PET-OMat-S (machine-learned potential) gives BaHfS3 (P63/mmc) a lowest q = 0 optical phonon frequency ν_opt (minus sign if imaginary) of -80.97 cm^-1. DFT (PBE) predicts that B3 aluminum phosphide (+2.4% biaxial strain parallel to (110)) has a lowest q = 0 optical phonon frequency ν_opt (minus sign if imaginary) of 402.1 cm^-1. PET-OMAD-S+D3(BJ) (machine-learned potential) gives RbBaI3 (Pnma) a lowest q = 0 optical phonon frequency ν_opt (minus sign if imaginary) of 17.73 cm^-1. GFN1-xTB (tight binding) predicts that ordered In₀.₈₇₅Al₀.₁₂₅N (No. 8) has a lowest q = 0 optical phonon frequency ν_opt (minus sign if imaginary) of 64.98 cm^-1.